[SevenNet-l3i5 (machine-learned potential)] Cu2Bi2HfO4S2 in Fmmm: V/N = 14.5 Å3/atom
[HSE] ordered Mg0.2Cd0.8Se0.4Te0.6 in R3m, (11-20) face, 4.5 Å film: average nearest-neighbor distance = 2.661 Å, geometric slab thickness excluding atomic radii = 2.958 Å, separation of the closest pair of atoms = 2.575 Å
[DD-r²SCANH] Al7 As2 P5 in R3m, neutral Al interstitial, 56-atom cell (remark: doubtful): M_tot per cell = 0.500 Bohr magnetons, highest spin magnetic moment among all atomic sites = 0.084 Bohr magnetons
[LDA] Al1 In8 in I4/mmm (remark: doubtful): density of states within about 0.2 eV of the Fermi energy = 0.433 states/eV per atom
[GGA-PBEsol] Cd1 Te7 Zn6 in R3m, neutral Zn vacancy (site 5 of 6), 42-atom cell: mean radial displacement of the defect's first coordination shell (positive outward) = -0.180 Å, max. displacement of host atoms = 0.218 Å
[r²SCAN] Cl6 Cs2 Fe1 Li1 in Fm-3m, (110) face, 7.1 Å film (remark: not the ground state): ionization potential = 6.91 eV
[mBEEF] Al4 As1 Ga2 Sb5 in C2, neutral Al vacancy (next to 4 Sb), 36-atom cell, from the pure elements (remark: doubtful: it includes the strain energy of another functional's geometry): defect formation enthalpy ΔH_f = 3.15 eV
[SevenNet-l3i5 (machine-learned potential)] Au2 Co1 Cu1 Sn4 in P2/m, Cu-site Pt, 1 in 4: energy of substitution = -1.18 eV
[r²SCAN+SOC] Be1 Cd1 Se2 in Pmn21, (100) face, 7.8 Å film (remark: doubtful: it includes the strain energy of another functional's geometry): surface energy per unit area = 0.33 J/m^2
[r²SCAN] GeSi7C2 in Cm: density of states within about 0.4 eV of the Fermi energy = 0.073 states/eV per atom
[r²SCAN] Si2 V1 Zr2 in P4/mbm, (100) face, 9.9 Å film: density of states within about 0.2 eV of the Fermi energy = 0.431 states/eV per atom, spin polarization near E_F = -48.16 %, highest spin magnetic moment among all atomic sites = 2.281 Bohr magnetons
[MACE-MPA-0 (machine-learned potential)] Cu7 Ga2 Zn2 in Imm2: V/N = 13.3 Å3/atom
[r²SCAN] hexagonal Nb5Ge3, neutral O at an interstitial site, 32-atom cell: max. displacement of host atoms = 0.077 Å
[GGA-PBEsol] K4H3Cl in Cmmm, neutral K vacancy (next to 1 Cl and 5 H), 48-atom cell: M_tot per cell = 1 Bohr magnetons, highest spin magnetic moment among all atomic sites = 0.118 Bohr magnetons
[HSE] As1 Ga3 In4 P6 in R3m, P-site Si (site 1 of 6), 1 in 18: theoretical gap between the highest occupied and lowest unoccupied levels = 0.000 eV
[GGA-PBEsol] Al1 O3 Sc1 in P21/m: modulus of rigidity (Hill average) = 72.77 GPa, polycrystalline Young's modulus (Hill) = 188.6 GPa, Poisson's ratio from the Hill-averaged bulk and shear moduli = 0.296, longitudinal wave velocity of the polycrystalline aggregate = 8.627 km s⁻¹, transverse sound velocity v_t of the polycrystalline aggregate = 4.644 km s⁻¹; vs lab value: Al1 O3 Sc1 (Pnma): transverse speed of sound 4.86 km/s (polycrystal, bulk density 4.15 g/cm3); Al1 O3 Sc1 (perovskite, Pnma): shear modulus 140 GPa (isotropic aggregate), longitudinal speed of sound 10.08 km/s (isotropic aggregate value)